Calculated properties

| crystal | system | functional | remark | activation barrier (from the start of the path) [eV] | reverse barrier (from the adsorbed products) [eV] | overall barrier (largest rise from any state to a later one, desorption included) [eV] |
|---|---|---|---|---|---|---|
| amorphous SiO₂ with 4.1 OH groups per square nanometer | reaction O-H* + O-Co(iPr-amd)* → (O)2Co* + HiPr-amd (later ligand exchange; following O-H* + Co(iPr-amd)2 → O-Co(iPr-amd)* + HiPr-amd; the grafted Co is bonded to one O of the surface; iPr-amd = N,N'-diisopropylacetamidinato), surface cell area 1.45 nm² | rev-vdW-DF2//r²SCAN+rVV10 | r2SCAN+rVV10 missed its lab check on barriers; a spin crossing wasn't calculated; may be largely strain; one patch of a glass that a learned potential made; the reference surface isn't in its lowest form | 0.05 | 0.71 | 2.07 |